First-principles data

When Y5Cu4Al [P4/mmm] is calculated with GGA-PBEsol, the volume is 20.6 Å³/atom.